{"compound": "free-standing slab model of the anatase (I41/amd) TiO2 (101) surface containing 6 cation layers", "system": "2 × 1 lateral supercell, no passivation, Ba_Ti ×1 and V_O ×1 per 39 Å² cell, dopants in the outermost cation plane", "method": "r²SCAN+rVV10", "remark": "not checked against measurements", "mean change on doping in the bond vectors of cation layer 1 (counted from the face near the dopants) [Å]": 0.89, "mean change on doping in the bond vectors of cation layer 2 (counted from the face near the dopants) [Å]": 0.12, "mean change on doping in the bond vectors of cation layer 3 (counted from the face near the dopants) [Å]": 0.05, "mean change on doping in the bond vectors of cation layer 4 (counted from the face near the dopants) [Å]": 0.02, "mean change on doping in the bond vectors of cation layer 5 (counted from the face near the dopants) [Å]": 0.01, "mean change on doping in the bond vectors of cation layer 6 (counted from the face near the dopants) [Å]": 0.01}
{"compound": "clean monoclinic HfO2(001) surface", "system": "surface Hf atom (bonded to 4 O, and to O of the adsorbate; 0.9 Å below the adsorbate-free surface's top heavy atom) beside reacted HCOOH (split into CHO2 (on Hf) and H (on O)), adsorbate coverage of 0.95 per nm²", "method": "PBEsol ΔSCF on r²SCAN+rVV10 geometries", "remark": "its lab check passed, but had no case like this; the surface is metastable, as it has a lower form; its calibration, in a metal, may not carry over; other products may be lower; less sure for a transition metal in a compound", "core-level Hf 4f7/2 binding energy (from the vacuum level of the adsorbate-free surface, calibrated to one measured line) [eV]": 21.91}
{"compound": "a-In-Ga-Mg-O (In:Ga:Mg = 1:1:1) containing an H_i defect", "system": "simulation cell of 154 atoms, sample ID 6", "method": "HSE06 + transition-state theory with r²SCAN prefactors", "remark": "a learned potential made the glass; the activation energy is too high, to judge by measurements on In-Ga-Zn oxides", "log10 of the defect's diffusivity in cm²/s (charge +1, at 100 °C)": -17.8, "log10 of the defect's diffusivity in cm²/s (charge +1, at 200 °C)": -14.3, "log10 of the defect's diffusivity in cm²/s (charge +1, at 300 °C)": -12.0, "log10 of the defect's diffusivity in cm²/s (charge +1, at 400 °C)": -10.4}
{"compound": "trimolybdenum silicide", "space_group": "#223", "system": "V_Si–He complex, He coordination: 2 Mo + 4 Si, one Mo relocated (Mo site → Si site)", "method": "DFT (r2SCAN)", "Bader charge of He [e]": -0.10, "Bader volume of He [Å³]": 4.9}
{"compound": "amorphous oxide of Ga and Zn in the atomic ratio 1:2", "system": "Zn atom (bonded to 4 O; 3.51 Å from the defect) at an O vacancy holding one H (charge +1; as H on metal; the missing O was bonded to 1 Ga and 3 Zn; nearest metals Ga at 1.8 Å, Zn at 2.0 Å, Zn at 2.3 Å, Zn at 3.1 Å and Ga at 3.4 Å)", "method": "LAK on r²SCAN geometries", "remark": "such values missed their lab check; a learned potential made the glass; includes a lasting rearrangement of the glass", "quadrupole coupling C_Q of ⁶⁷Zn [MHz]": -27.2}
{"compound": "bare tetragonal SrTiO3(001), TiO2-ended", "system": "ordered monolayer of the carboxylic acid C11H5F17O2 (R-COOH → RCOO* + H*, R = 1H,1H,2H,2H-perfluorodecyl, H* on a surface anion), coverage 1.65 molecules nm⁻², 1 per surface cell", "method": "rev-vdW-DF2", "number of gauche bonds in the tails [per cell]": 1, "mean number of bonds to the surface [per molecule]": 3, "mean bond length from the molecule's O to the surface's Ti [Å]": 2.07, "bond length from the molecule's F to the surface's Ti [Å]": 2.59}
{"compound": "amorphous In-Ga-Zn oxide (In:Ga:Zn = 1:2:1)", "system": "O atom (bonded to 1 In, 1 Ga and 1 Zn; 3.60 Å from the defect) at interstitial H (charge +1; as a hydroxyl; nearest metals Ga at 2.4 Å, Ga at 2.5 Å, In at 2.6 Å, Ga at 2.7 Å and In at 3.0 Å)", "method": "LAK on r²SCAN geometries", "remark": "such values missed their lab check; a learned potential made the glass", "quadrupole coupling C_Q of ¹⁷O [MHz]": 5.09}
{"compound": "molybdenum", "space_group": "#229", "system": "random substitution of molybdenum by rhenium, mean over directions with stationary atoms, 6.0 defects for every 100 sites of the host lattice", "method": "r²SCAN + Kubo-Greenwood on PBEsol geometries", "remark": "spin-orbit coupling, which is left out, would probably raise it", "residual resistivity [μΩ cm]": 1.3, "residual resistivity per defect concentration [μΩ cm per % of sites]": 0.22}
{"compound": "reaction 2 Ni(EtCp)2(g) + 3 [Al(CH3)2Cl]2(g) + 5/2 H2(g) → Ni2Al3(s) + 3 Al(CH3)Cl2(g) + 4 cyclo[C(CHCH3)CHCHCHCH](g) + 9 CH4(g)", "method": "ωB97M-V with measured sublimation enthalpies and rev-vdW-DF2's formation energy of the solid", "remark": "this method missed its lab check", "reaction enthalpy at 298 K [eV]": -0.37}
{"compound": "gaseous GaMe(CF3)", "system": "name: methyl(trifluoromethyl)gallium", "method": "G0W0@ωB97X-D3(BJ)//ωB97X-D3(BJ)", "remark": "not checked against measurements", "binding energy of occupied level 1 (counted from the highest, with levels of like energy grouped) [eV]": 8.3, "binding energy of occupied level 2 (counted from the highest, with levels of like energy grouped) [eV]": 10.5, "binding energy of occupied level 3 (counted from the highest, with levels of like energy grouped) [eV]": 11.0, "binding energy of occupied level 4 (counted from the highest, with levels of like energy grouped) [eV]": 13.5, "binding energy of occupied level 5 (counted from the highest, with levels of like energy grouped) [eV]": 14.2, "binding energy of occupied level 6 (counted from the highest, with levels of like energy grouped) [eV]": 14.6}
{"compound": "tantalum(III) nitride", "space_group": "#189", "system": "ε phase, uniaxial tension along [0001], other stresses relaxed", "method": "DFT (r2SCAN)", "lowest phonon frequency (over a small supercell's wavevectors without the translations, negative if imaginary, at 17.5% tensile strain) [THz]": 1.70}
{"compound": "B substituting for Si at the metastable form of the coincidence interface of Si-terminated NiSi2(111) with O-terminated α-quartz SiO2(0001)", "system": "1 solute per 0.88 nm², 7:4 surface unit cell match, twist angle 19.1°, SiO2 strain 2.4% and 2.4%", "method": "DFT (r2SCAN)", "remark": "this method missed its lab check; an idealized interface, with no sites tried inside the SiO2; the partner has distorted; the clean interface may be only metastable; the fracture surfaces are metastable; the conductor would break within itself first; the bare oxygen-rich face may have a lower form", "Rice-Wang change in the work of separation per solute atom (negative if embrittling) (solute on the NiSi2 fracture surface) [eV]": -0.20, "change in the work of separation per area (solute on the NiSi2 fracture surface) [J/m²]": -0.04}
{"compound": "disilicon dinitride oxide", "system": "silicon recoil atom, sinoite-type, a > b > c, 3 N + 1 O coordinated site, 200 atoms, T = 0 K, PKA direction [-0.25 0.69 1], 46° off the closest bond, passing 0.5 Å from the O atom 3.3 Å ahead", "method": "r²SCAN molecular dynamics", "greatest kinetic energy of any other atom (after a recoil of 35.7 eV) [eV]": 4.9, "greatest kinetic energy of any other atom (after a recoil of 42.8 eV) [eV]": 8.1, "greatest kinetic energy of any other atom (after a recoil of 46.9 eV) [eV]": 10.4, "greatest kinetic energy of any other atom (after a recoil of 51.4 eV) [eV]": 13.0}
{"compound": "Mg/Hf co-substituted wurtzite-type AlN with cation fractions x_Mg = 25% and x_Hf = 25% and the dopants successively filling adjacent cation planes normal to [0001]", "system": "fully relaxed Al24Mg12Hf12N48 supercell", "method": "r²SCAN+rVV10", "effective coordination number of N": 3.9, "mean bond length of N [Å]": 1.979}
{"compound": "4-atom tin cluster supported on clean CoSi2(111) with Si-Co-Si trilayer termination", "system": "most favorable adsorption geometry found, cluster unreacted with the surface", "method": "RPBE", "remark": "the same calculation in r2SCAN+rVV10 missed its lab check", "binding energy per atom against isolated adatoms (positive if bound) [eV]": -0.55, "energy to detach one atom as an isolated adatom [eV]": -0.51, "binding energy per atom against free atoms (positive if bound) [eV]": 3.31, "energy to split into adsorbed clusters of 2 and 2 atoms [eV]": 0.41}
{"compound": "interstitial Pt impurity in hydrogenated silicon nitride dielectric (amorphous SiN:H, [H] = 20 at.%)", "system": "energetically preferred site of each cell, arithmetic mean over cells", "method": "PBEsol on r²SCAN geometries", "remark": "not checked against measurements; the glass is a bond-switching model; charge or spin leaves the guest in some cells; an electronic state is unsure; the guest binds to a flaw of the glass in some cells; inside a band", "transition level above valence band (+3/+2) [eV]": -0.65}
{"compound": "second transition state in the aqueous cleavage of the Ge-O bond of Ge(OH)3-OSiH3 (a cluster model of SiGe's oxide) by H3PO4", "system": "1 further explicit water, etchant at 1 mol/L, associative path; at this point: H transfer", "method": "B3LYP-D4/C-PCM", "Ge-O distance (bond to the leaving group) [Å]": 1.961, "magnitude of the imaginary frequency [cm-1]": 489}
{"compound": "bare W(110)", "system": "C atom (bonded to 2 H, C and Ga, and to W of the surface; one of 3 alike) of intact adsorbed GaEt3, coverage 0.88 per nm²", "method": "RPBE ΔSCF on r²SCAN+rVV10 geometries", "remark": "not checked against measurements; at best metastable, as a reacted form is lower", "core-level C 1s binding-energy shift (relative to C bonded to 2 H, C and Ga in gaseous GaEt3, after adding the adsorbate-free surface's work function) [eV]": -1.06}
{"compound": "the reaction AlH3(N(CH3)3)* → AlH3* + N(CH3)3* on Rh(111) precovered with 11.9 Al per nm²", "system": "1.01 nm² cell", "method": "rev-vdW-DF2", "remark": "this method missed its lab check on clean surfaces' barriers; the barrier may be too high, as the path starts above the reactants' lowest state; the saddle has no imaginary mode on a rigid slab; the surface itself rearranges; the layer rearranges into a higher form than its reference, and a lower one may exist; the search may have missed a lower arrangement of the layer; the saddle is mainly another motion than the bond's breaking; further bonds break past the saddle", "activation barrier from the adsorbed reactant [eV]": 0.52, "energy of the transition state relative to the gas-phase reactant [eV]": -1.20}
{"compound": "gas-phase oxidative addition Ir(hfac)(CO) + HI → IrH(hfac)I(CO)", "system": "hfac: hexafluoroacetylacetonate", "method": "r²SCAN-D4//ωB97X-D3(BJ)", "remark": "the same calculation in ωB97M-V missed its lab check on transition metals' reaction enthalpies", "reaction enthalpy at 298 K [kJ/mol]": -240.4}
{"compound": "SiMe3(NMe2) adsorbed on β-Si3N4(0001) with 6.0 Si-H and 6.0 NH per nm²", "system": "undissociated, 0.67 molecules/nm²", "method": "r²SCAN+rVV10", "net Bader charge on the adsorbate [e]": 0.00, "vacuum level shift on adsorption [eV]": -0.14}
{"compound": "wurtzite GaN", "space_group": "P63mc", "system": "Mn on Ga's site next to P on N's site, charge +2, spin 1, about C3v symmetry, nucleus: P with 1 Mn at 2.16 Å and 3 Ga at 2.27 Å, part of the defect, 2.16 Å from the atom with the most spin", "method": "hybrid DFT (HSE06)", "remark": "the isotropic part lacks core polarization", "isotropic ³¹P hyperfine coupling a [MHz]": -44.3, "axial ³¹P hyperfine coupling b (A∥ = a + 2b) [MHz]": -24.6}
{"compound": "H2SO4-assisted hydrolysis of the Si–N bond in the silicon nitride cluster model SiF3-NHSiH3 in aqueous solution", "system": "explicit solvation by 3 extra waters, 1 molar etchant in preassociated form, associative channel", "method": "ωB97M-V/C-PCM//B3LYP-D4", "remark": "this method missed its lab check; rough, as its top isn't a saddle; ωB97M-V's Si-N barriers are far below those from measured etch rates", "Gibbs energy barrier at 25 °C (largest rise from the reactants or any minimum reached first, even off the path) [kJ/mol]": 51.6}
{"compound": "amorphous In-Ga-Zn oxide (In:Ga:Zn = 2:1:1)", "system": "Zn atom (bonded to 6 O; 3.61 Å from the defect) at an O vacancy (charge 0; the missing O was bonded to 1 In and 2 Ga; nearest metals Ga at 1.1 Å, Ga at 1.7 Å, In at 2.6 Å, In at 3.0 Å and Zn at 3.3 Å)", "method": "HSE06 on r²SCAN geometries", "remark": "such values missed their lab check; a learned potential made the glass", "quadrupole coupling C_Q of ⁶⁷Zn [MHz]": 11.4}